Computed values

CoAl₄Ni₂Cu in P4mm, #99 by GGA-PBEsol => electronic DOS in a window of about ±0.2 eV centered on the Fermi energy 0.358 states/eV per atom, spin polarization P close to the Fermi level 10.35 %, G_Hill 77.79 GPa, modulus of elasticity (Hill average) 201.6 GPa, single-crystal elastic constant C11 215.8 GPa, single-crystal elastic constant C12 141.0 GPa
Sr₃LaSe₄ in Cmmm, #65 by r²SCAN+rVV10 => electronic DOS in a window of about ±0.2 eV centered on the Fermi energy 0.289 states/eV per atom
LaHgGa in P6₃/mmc, #194, on the lattice of LaZnGa by r²SCAN+D3(BJ) => electronic DOS in a window of about ±0.2 eV centered on the Fermi energy 0.635 states/eV per atom
TiFePtNi in P4mm, #99, on the lattice of MnFePtNi by r²SCAN => electronic DOS in a window of about ±0.2 eV centered on the Fermi energy 0.982 states/eV per atom, mean Fermi velocity ⟨v_F⟩ 2.887 10⁵ m/s, spin polarization P close to the Fermi level -53.60 %, largest local magnetic moment (spin contribution) 3.055 μB
AgCu₂Al in P4/mmm, #123 by GGA-PBEsol => electronic DOS in a window of about ±0.2 eV centered on the Fermi energy 0.287 states/eV per atom, mean Fermi velocity ⟨v_F⟩ 10.89 10⁵ m/s, G_Hill 42.36 GPa, modulus of elasticity (Hill average) 115.3 GPa, single-crystal elastic constant C11 176.3 GPa, single-crystal elastic constant C12 102.7 GPa
Cs₂NaNbOF₅ in I4mm, #107 by TM => electronic DOS in a window of about ±0.2 eV centered on the Fermi energy 0.544 states/eV per atom
AlAg₅Zn₂ in I4/mmm, #139 by r²SCAN (remark: doubtful: the k-mesh, or the interpolation on it, may be too coarse) => electronic DOS in a window of about ±0.2 eV centered on the Fermi energy 0.219 states/eV per atom
Fe₂AsI in R3m, #160, on the lattice of Fe2AsBr by SCAN => electronic DOS in a window of about ±0.2 eV centered on the Fermi energy 0.707 states/eV per atom, mean Fermi velocity ⟨v_F⟩ 2.372 10⁵ m/s, spin polarization P close to the Fermi level -54.92 %, largest local magnetic moment (spin contribution) 2.740 μB